Computed values

| Formula | Space group | System | Theory | Remark | Result | experiment |
|---|---|---|---|---|---|---|
| (11-20) CdPb surface | R-3m | 8.5 Å film | LDA | doubtful: it includes the strain energy of another functional's geometry | surface energy γ 0.57 J/m² | - |
| nickel | - | (111) slab, about 10 Å thick | PBE | - | density of electronic states g(E) within roughly 0.2 eV on either side of the Fermi level 1.759 states/eV per atom; near-EF spin polarization -80.50 %; largest local spin magnetic moment μ_spin 0.720 μB | - |
| (11-20) hexagonal titanium diboride surface | - | 9.1 Å film | PET-OMAD-S (machine-learned potential) | - | surface energy γ 4.03 J/m² | - |
| Al4Sb3As | P-43m | - | r2SCAN+D3(BJ) | - | empirically predicted hardness HV 5.302 GPa; speed of sound (longitudinal, polycrystalline) 5.116 km s⁻¹; S-wave velocity of the polycrystalline material 2.906 km s⁻¹; Debye temperature derived from elastic moduli 319.2 K | - |
| BaSrHfZrO6 | Pmmm | - | PBEsol | - | volume 14.3 Å³ per atom | - |
| ordered In0.5Ga0.5Te | R-3m | - | PBE | - | volume 29.0 Å³ per atom | - |
| C14 Be2Cr | - | neutral B in an interstitial position (B_i), 36-atom cell, Be-rich | PBE | doubtful | defect formation energy 2.64 eV | - |
| TlSbSn2O6 | Amm2 | - | PET-OMat-S (machine-learned potential) | - | volume 14.4 Å³ per atom | - |
| (001) pyrite-type palladium diarsenide surface | - | 9.0 Å film | PBEsol | - | workfunction 4.92 eV | - |
| AlB2-type VB2 | P6/mmm | P substituting for B, 1 in 16 | PBEsol | - | length of lattice vector a 3.025 Å; length of lattice vector c 3.019 Å; ⟨d⟩ from the doped site to its 3 NNs 1.862 Å; lattice volume change on a per-atom basis 4.032 % | - |
| ordered GaSe0.5S0.5 | P-3m1 | two-dimensional crystal, 4 layers | PBE+D3(BJ) | - | calculated lowest direct bandgap 1.463 eV | - |
| (111) face-centered cubic aluminum surface | - | 11.5 Å film | rSCAN | - | surface energy γ 0.90 J/m² | Al (Fm-3m): mean surface energy = 1.1 J/m² (300 K, approximate) |
| Pb2SiGeO8 | Pm | - | LDA | - | formation energy per atom -1.72 eV atom⁻¹ | - |
| Cd2MgZnS3Te | Pm | - | PET-MAD-S 1.6 (machine-learned potential) | - | formation energy per atom -0.97 eV atom⁻¹ | - |
| (100) Sr2TiSnO6 surface | I4/m | 11.2 Å film | PBEsol | - | electron affinity 3.56 eV | - |
| ordered InP0.5Sb0.5 | R-3m | - | SevenNet-l3i5 (machine-learned potential) | - | Hill-averaged shear modulus GH 17.71 GPa; E_Hill 48.33 GPa; elastic stiffness c11 82.85 GPa; elastic stiffness c12 43.54 GPa; elastic stiffness c13 51.05 GPa; elastic stiffness c33 77.27 GPa | - |